DFT results

HfZr3VN5 [#107], (110) face, 4.5 Å thin film / HSE06 (remark: not the ground state) / calculated energy gap 0.00 eV
Hf2CuGe [#11] / HSE06 / calculated energy gap 0.00 eV
In2Al2BAs5 [R3m], (11-20) surface, 8.0 Å film / HSE06 / calculated energy gap 1.61 eV
MgZnSe2 [Pmc21], (010) surface, 21.3 Å film / HSE06 / calculated energy gap 2.98 eV